First-principles data

compound & symmetry & case & theory & result \\
\hline
ordered NbS$_{1.5}$Se$_{0.5}$ & P$\bar{6}$m2, no. 187 & ordered, space group P$\bar{6}$m2, 15% unlike pairs & GFN1-xTB (tight binding) & near-Fermi-level density of states (DOS, window half-width ≈ 0.4 eV) 1.027 states/eV per atom \\
BiSb$_3$Se$_2$Te$_4$ & - & sheet & PBE & VBM depth below vacuum 5.11 eV \\